At the HSE06 ΔSCF level, an O atom (bonded to 2 Si at 1.61 to 1.62 Å with an angle of 144°; 5.9 Å into the amorphous SiO2 from the interface) in a stack of o-Hf0.5Zr0.5O2(100) on a-SiO2 (remark: atoms' shifts narrowly missed their lab check; one small model of the interface; the alloy is an ordered stand-in; includes this model's interface dipole) shows a core-level O 1s binding-energy shift (relative to the mean line inside the orthorhombic Hf0.5Zr0.5O2) of 2.02 eV.